DFT results

wurtzite Al0.67Sc0.33N with Mg on 18.8% of the cation sites and compensating vacancies on 6.25% of the N sites, stress-free, one quasi-random Al23Sc16Mg9N45 cell
functional: r2SCAN
remark: not checked against measurements
lattice constant a: 3.355 Å
c-axis length: 5.032 Å

low-density a-InGaZnO$_4$ model with ρ = 5.24 g·cm⁻³, O atom (bonded to 2 Ga and 1 Zn; 3.83 Å from the defect) at interstitial H (charge -1; as H on metal; nearest metals Zn at 1.6 Å, Zn at 1.8 Å, Zn at 3.3 Å, Ga at 3.4 Å and Ga at 3.7 Å)
functional: r2SCAN
remark: such values missed their lab check; a learned potential made the glass; usually not the lowest form at this charge
¹⁷O NMR quadrupolar coupling parameter C_Q: 4.45 MHz
EFG tensor asymmetry: 0.37

tantalum metal (#229), in shear on (110) along [001], other stresses relaxed
functional: r2SCAN
lowest Christoffel eigenvalue ρv² over all propagation directions at 10.5% shear strain: 34.9 GPa
lowest Christoffel eigenvalue ρv² over all propagation directions at 14% shear strain: 28.3 GPa

electron-impact ion-pair formation from gas-phase CuCl(PH$_3$) producing CuCl⁻ and PH$_3$⁺
functional: r2SCAN-D4//ωB97X-D3(BJ)
remark: not checked against measurements
thermochemical threshold at 0 K: 10.15 eV

scission of surface-bound CH$_3$C(O)$_2$CC(CH$_2$)O into surface-bound CH$_3$C(O)O and CH$_2$C(C)O on Rh(211)
functional: harmonic transition-state theory on optB88-vdW//rev-vdW-DF2
remark: the same calculation in rev-vdW-DF2 missed its lab check on barriers
log10 of the forward rate coefficient in s⁻¹ at 200 °C: 7.7
log10 of the forward rate coefficient in s⁻¹ at 300 °C: 8.7
log10 of the forward rate coefficient in s⁻¹ at 400 °C: 9.5
log10 of the site-normalized backward rate constant in s⁻¹ at unit coverages, 300 °C: -5.5

α-quartz silicon dioxide, nitrogen interstitial (N$_{\mathrm{i}}$), charge -1, C1 symmetry, local vibrational mode: the only one, mainly a stretch of O-N, in a phonon gap
functional: HSE06 at r2SCAN's lattice
remark: its lab check passed, but had no case like this
harm. freq.: 1067 cm^-1

aqueous [TeOF6]²⁻, pentagonal bipyramidal, singlet
functional: B3LYP-D4/C-PCM with no outer waters
shortest Te–F bond distance: 1.937 Å
largest tellurium–fluorine bond distance: 2.024 Å
tellurium–oxo bond distance: 1.836 Å

the gas-phase ion-pair formation e⁻ + CoH2F → CoH2⁺ (rearranged) + F⁻ + e⁻
functional: ωB97M-V//ωB97X-D3(BJ)
remark: not checked against measurements; unsure, as CCSD(T) disagrees; a ground state's spin is unsure; a species has a lower, rearranged form
thermochemical threshold at 0 K: 7.25 eV

conversion of the SiI$_3$OC(CH$_3$)(CHC(CH$_3$)(O)) adsorbate to acetylacetonate and SiI$_3$ adspecies at the Si-terminated (111) face of NiSi$_2$, acac: acetylacetonate
functional: harmonic transition-state theory on rev-vdW-DF2
remark: this method missed its lab check on barriers; a lower, chelated state may have been missed; only an estimate, as no saddle converged
log10 of the forward rate coefficient in s⁻¹ at 200 °C: 6.7
log10 of the forward rate coefficient in s⁻¹ at 300 °C: 8.0
log10 of the forward rate coefficient in s⁻¹ at 400 °C: 8.8

amorphous In-Ga-Zn-O (In:Ga:Zn = 1:3:2), Ga atom (bonded to 4 O; 3.05 Å from the defect) at an O vacancy holding two H (charge 0; as two H on metals; the missing O was bonded to 1 Ga and 3 Zn; nearest metals Ga at 1.8 Å, Zn at 2.0 Å, Zn at 2.2 Å, Zn at 2.2 Å and Ga at 3.0 Å)
functional: LAK on r2SCAN geometries
remark: such values missed their lab check; a learned potential made the glass
gallium-71 quadrupolar coupling C_Q: 16.2 MHz

Bi-doped Ge (Fd-3m, 3.12 at.% substitutional Bi, 1.4×10²¹ cm⁻³), periodic array of neutral dopants, at the undoped r2SCAN lattice, no spin-orbit coupling, conduction band edge taken at L
functional: r2SCAN
remark: the same calculation in HSE06 missed its lab check; the band edge that is followed isn't the host's outermost in this method
calculated host band gap change from the same number of free electrons alone (jellium countercharge, no dopant atoms): -0.012 eV

surface reaction OH(ads) → H(ads) + O(ads) on Cu(111)
functional: RPBE//rev-vdW-DF2
intrinsic activation energy of the surface step, from the adsorbed reactant: 1.62 eV

Y dopant on the Hf site at the 180° (010) domain wall in orthorhombic Pca2_1 HfO$_2$, with the tetragonal pattern reversed and the polar layers in register, which is locally Pbca, at +1% biaxial strain across the polar axis, charge -1, defect at (0, 0, 0) of the non-polar parent's cell, one defect per 53 Å² of wall, wall moving with oxygen crossing the cation plane
functional: r2SCAN on r2SCAN+rVV10 geometries
remark: not checked against measurements; uncorrected for its images' field, which can attract the wall
domain-wall step barrier through the defect, easier direction: 0.997 eV
migration barrier for the domain-wall step through the defect, harder direction: 1.015 eV
largest overall uphill energy for the domain wall to get past the defect, easier of the two directions: 0.997 eV
maximum cumulative energy rise as the domain wall passes the defect, harder direction: 1.015 eV

aqueous Si(NH$_2$)$_3$-CH$_2$SiH$_3$ + HF$_2$⁻ reaction (Si–C cleavage, SiCN cluster model), 3 further explicit waters, etchant at 1 mol/L, associative path
functional: B3LYP-D4/C-PCM
remark: this method missed its lab check; probably overstates the barrier, as another protonated group would leave first
Gibbs free energy increase at 25 °C between the two points that define the ωB97M-V barrier: 144.7 kJ/mol

the gas-phase reaction Ge(CF3)4 → Ge(CF3)3 + CF3
functional: a collision-limit estimate on r2SCAN-D4//PBE0-D3(BJ)
remark: not checked against measurements
upper-bound log10 k(p→∞) at 200 °C, with k in s⁻¹: -10.3
upper-bound log10 k(p→∞) at 300 °C, with k in s⁻¹: -4.9
upper-bound log10 k(p→∞) at 400 °C, with k in s⁻¹: -1.1

perovskite SrTiO3 with 2 Ga for Ti and 1 O vacancy in 8 formula units, lowest arrangement found, stress-free, space group Pmm2, pseudocubic axes a ≤ b ≤ c
functional: LDA
remark: the same calculation in PBEsol on the r2SCAN+rVV10 structure missed its lab check
ion-clamped dielectric constant in the a direction: 5.66
ε^∞_bb: 5.69
ε^∞_cc: 5.65

Co/Si-terminated CoSi(100) with one Si atom in the outermost plane replaced by Sb
functional: BEEF-vdW on rescaled rev-vdW-DF2 geometries
remark: the same calculation in rev-vdW-DF2 missed its lab check on pure metals; the clean slab may be magnetic
ΔE for host + SbH$_3$(g) → host with Sb in place of one Si + 3/2 H$_2$(g) + Si(s): -1.45 eV

amorphous In-Ga-Zn oxide (In:Ga:Zn = 4:2:3), H atom (neighbours In at 1.77 Å (which has 5 O), In at 2.18 Å (4 O); nearest O at 2.38 and 2.45 Å) at interstitial H (charge -1; as H on metal; nearest metals In at 1.8 Å, In at 2.2 Å, Zn at 2.4 Å, In at 2.5 Å and In at 3.1 Å)
functional: r2SCAN
remark: such values missed their lab check, which had only other elements; a learned potential made the glass; usually not the lowest form at this charge
²H quadrupole coupling C_Q (eQV_zz/h): 0.046 MHz
EFG tensor asymmetry: 0.39

the reaction BN(C(CH3)(NCH3))(CH3)* → Me-amd* + B* on Ru(10-11), Me-amd: N,N'-dimethylacetamidinate
functional: r2SCAN+rVV10//rev-vdW-DF2
remark: not checked against measurements
energy change of the surface reaction, each species adsorbed on its own: -0.26 eV

isolated system of one neutral nickel atom and one neutral strontium atom, lowest electronic state found
functional: scalar-relativistic r2SCAN
HOMO level at 2 Å separation: -3.53 eV

one He atom on free-standing graphene with a 21.8° tilt boundary of pentagons and heptagons
functional: rev-vdW-DF2 on r2SCAN+rVV10 geometries
remark: r2SCAN+rVV10 missed its lab check on the few such cases measured
adsorption energy at the physisorption minimum (negative for binding): -0.023 eV

tetragonal HfO$_2$ (P42/nmc) with Si on 12.5% of cation sites in a layer-by-layer filling of adjacent cation planes normal to the polar phase's c axis, stress-free, Hf28Si4O64 cell
functional: HSE06 on r2SCAN+rVV10 geometries
remark: not checked against measurements; the tetragonal cell is distorted, and is tetragonal only on average
calculated band gap (counting any defect levels): 6.28 eV

gas-phase dissociative ionization e⁻ + Ge(NMe2)2 → Ge(NMe2)⁺ + NMe2 + 2 e⁻
functional: r2SCAN-D4//ωB97X-D3(BJ)
remark: not checked against measurements
thermochemical threshold at 0 K: 9.26 eV

reaction Ir(EtCp)* → Ir* + (EtCp)* on Al/Ir-terminated IrAl(110)
functional: r2SCAN+rVV10//rev-vdW-DF2
remark: this method puts whole depositions too far uphill
energy change of the surface reaction, each species adsorbed on its own: 1.19 eV

a free-standing (001) film of 6 cation layers cut from antipolar orthorhombic (Pbca) HfO2, indexed on a 10.0 × 5.2 × 5.0 Å cell, at -1.5% biaxial strain, bare
functional: r2SCAN+rVV10
remark: this method missed its lab check
interlayer relaxation between cation layers 1 and 2 relative to the bulk (numbered from the surface, averaged over both faces): -9.6 %
interlayer relaxation between cation layers 2 and 3 relative to the bulk (numbered from the surface, averaged over both faces): 1.9 %
interlayer relaxation between cation layers 3 and 4 relative to the bulk (numbered from the surface, averaged over both faces): 0.1 %

gaseous ZnEt2(SMe2), name: (dimethyl sulfide)diethylzinc
functional: ωB97M-V//ωB97X-D3(BJ)
C 2p AO contribution to the ionized MO (vertical ionization): 79 %
H 1s AO contribution to the ionized MO (vertical ionization): 10 %
C 2s AO contribution to the ionized MO (vertical ionization): 6 %
proportion of the orbital losing an electron on vertical ionization that is not described by the free atoms' occupied shells: 5 %
rms radius of the orbital vacated by ionization without geometry relaxation: 2.3 Å

HfF4(100), reaction Hf* + 4 F* + 2 Sn(acac)2(g) → Hf vacancy + HfF2(acac)2(g) + 2 SnF(acac)(g) at a top Hf atom (originally bonded to 6 F), 1.52 nm² cell
functional: ωB97M-V//r2SCAN+rVV10
remark: r2SCAN+rVV10 missed its lab check on which materials etch
net reaction energy per atom removed: 2.63 eV

ZrAl (#63), aluminum monovacancy (V$_{\mathrm{Al}}$)
functional: r2SCAN + defect scattering theory
remark: not checked against measurements; it's magnetic in only some functionals
Tr(Δρ$_0$)/(3c) (c → 0): 27.3 μΩ cm per at.%
dρ_0,a/dc (c → 0): 12.9 μΩ cm per at.%
dρ_0,b/dc (c → 0): 38.6 μΩ cm per at.%
c-axis residual resistivity per atomic percent in the dilute limit: 30.3 μΩ cm per at.%

wolfram (#229), zirconium on the tungsten sublattice at the γ$_{us}$ configuration for (110) slip by 1/2[1$\bar{1}$1]
functional: RPBE on r2SCAN geometries
remark: not checked against measurements
segregation energy at the site closest to the fault plane (negative = bound): -0.274 eV

the gas-phase ligand exchange SiH3N(CH3)2 + SiCl4 → SiH2ClN(CH3)2 + SiHCl3
functional: transition-state theory with Eckart tunneling on CCSD(T)//ωB97X-D3(BJ)
remark: not checked against measurements
log10 k$_{HPL}$ at 100 °C (k in cm³/molecule/s): -36.0
log10 k$_{HPL}$ at 200 °C (k in cm³/molecule/s): -31.6
log10 k$_{HPL}$ at 300 °C (k in cm³/molecule/s): -28.7
log10 k$_{HPL}$ at 400 °C (k in cm³/molecule/s): -26.7

gallium(III) arsenide, gallium monovacancy (V$_{\mathrm{Ga}}$), net spin 1 μB at charge -2 and 0 μB at charge -3
functional: HISS
remark: such values missed their lab check
lattice relaxation energy in charge state -2, starting from the relaxed structure of charge state -3: 0.24 eV
Huang-Rhys parameter for charge state -2, from the relaxed geometry of charge state -3: 19
effective vibrational quantum ħΩ at charge -2 along the generalized coordinate Q between charge states -2 and -3: 13 meV
lattice relaxation energy in charge state -3, starting from the relaxed structure of charge state -2: 0.36 eV
Huang-Rhys parameter for charge state -3, from the relaxed geometry of charge state -2: 25
effective vibrational quantum ħΩ at charge -3 along the generalized coordinate Q between charge states -2 and -3: 14 meV

Nb(110) with 3.3×10¹⁴ cm⁻² Cl adsorbed on the terrace, etch step *NbO + *Cl → NbOCl(g) (the Nb is an adatom, and takes Cl from the terrace), 1.23 nm² cell
functional: r2SCAN+rVV10
remark: not checked against measurements
energy of reaction to the adsorbed products, desorption energy not included: 0.28 eV
energy of reaction forming the adsorbed product, lowest-energy structure found: -0.11 eV